DFT results

According to optB88-vdW, Hf₄N₄TiV (space group Cm, no. 8) (remark: doubtful: it includes the strain energy of another functional's geometry) has an energy of mixing ΔE_mix (reference states: Hf₂TiN₂ and Hf₂VN₂, both in space group C2/m) of 7.639 meV atom⁻¹.